KNaSnF₆ (Pna2₁) by r2SCAN meta-GGA → maximum e31,f 0.16 C/m², energy-harvesting figure of merit FOM_max 0.68 GPa
BaZn₃ScGaO₇ (P6₃mc) by r2SCAN meta-GGA → maximum e31,f 1.51 C/m², energy-harvesting figure of merit FOM_max 8.5 GPa
TaMo₂O₈ (Cm) by r2SCAN+U and HSE06 → maximum e31,f 0.68 C/m², energy-harvesting figure of merit FOM_max 4.8 GPa
Ta₃AsP₆O₂₄ (R3) by r2SCAN meta-GGA → maximum e31,f 1.15 C/m²
C₃H₅NO₂SZn (P2₁2₁2₁) by r2SCAN+rVV10 and r2SCAN → maximum e31,f 0.14 C/m², energy-harvesting figure of merit FOM_max 0.35 GPa
BaAu2GeSe2S2 (C2) by r2SCAN+rVV10 and r2SCAN → maximum e31,f 0.27 C/m², energy-harvesting figure of merit FOM_max 0.58 GPa
V₄O₇F₅ (P1) by r2SCAN+U and HSE06 → maximum e31,f 1.49 C/m², energy-harvesting figure of merit FOM_max 8.2 GPa
AsTeSe2 (P1) by r2SCAN+rVV10 and r2SCAN → maximum e31,f 0.16 C/m², energy-harvesting figure of merit FOM_max 0.3 GPa
RbGa3(SeO3)2F6 (P63mc) by r2SCAN meta-GGA → maximum e31,f 0.14 C/m², energy-harvesting figure of merit FOM_max 0.26 GPa
chalcopyrite AgGaSe2 (I-42d) by r2SCAN meta-GGA → maximum e31,f 0.29 C/m², energy-harvesting figure of merit FOM_max 0.9 GPa
Sn₂(PO₄)Cl (Ama2) by r2SCAN meta-GGA → maximum e31,f 0.39 C/m², energy-harvesting figure of merit FOM_max 0.69 GPa
InGaCrF6 (C2) by r2SCAN+U and HSE06 → maximum e31,f 0.23 C/m², energy-harvesting figure of merit FOM_max 0.79 GPa